| Crystal | Space group | Functional | Result |
|---|---|---|---|
| CdRh2O4 | Fd-3m | r2SCAN | average net Bader charge per Cd atom 1.28 e; average net Bader charge per Rh atom 1.36 e; average net Bader charge per O atom -1.00 e |
| CZTSe | I-42m, #121 | r2SCAN | average net Bader charge per Cu atom 0.42 e; average net Bader charge per Zn atom 0.81 e; average net Bader charge per Sn atom 1.22 e; average net Bader charge per Se atom -0.72 e |
| TcHg2F6 | P-1, #2 | r2SCAN | average net Bader charge per Hg atom 0.81 e; average net Bader charge per Tc atom 2.42 e; average net Bader charge per F atom -0.67 e |
| USr2S4 | Pbam, #55 | r²SCAN+rVV10 | average net Bader charge per Sr atom 1.54 e; average net Bader charge per U atom 2.14 e; average net Bader charge per S atom -1.30 e |
| SrI2 | Pnma | r²SCAN+rVV10 | average net Bader charge per Sr atom 1.56 e; average net Bader charge per I atom -0.78 e |
| BaCaAuSb | F-43m | r²SCAN+rVV10 | average net Bader charge per Ba atom 1.24 e; average net Bader charge per Ca atom 1.44 e; average net Bader charge per Au atom -1.08 e; average net Bader charge per Sb atom -1.59 e |
| AcSrK2O4 | P2/m, #10 | r2SCAN | average net Bader charge per K atom 0.81 e; average net Bader charge per Sr atom 1.57 e; average net Bader charge per Ac atom 2.18 e; average net Bader charge per O atom -1.34 e |
| V12Pt3Al | Pmmm | r2SCAN | average net Bader charge per V atom 0.60 e; average net Bader charge per Pt atom -2.31 e; average net Bader charge per Al atom -0.25 e |
| SrCu(SO4)2 | P-1 | r²SCAN+U | average net Bader charge per Sr atom 1.73 e; average net Bader charge per Cu atom 1.40 e; average net Bader charge per S atom 4.06 e; average net Bader charge per O atom -1.41 e |
| Ba3LiN | P6_3/mmc, #194 | r²SCAN+rVV10 | average net Bader charge per Ba atom 0.90 e; average net Bader charge per N atom -1.82 e |
| ReBa3O5Cl2 | Cmcm, #63 | r2SCAN | average net Bader charge per Ba atom 1.61 e; average net Bader charge per Re atom 2.70 e; average net Bader charge per O atom -1.18 e; average net Bader charge per Cl atom -0.83 e |
| PdTi3N | Cmcm, #63 | r2SCAN | average net Bader charge per Ti atom 1.31 e; average net Bader charge per Pd atom -1.98 e; average net Bader charge per N atom -1.95 e |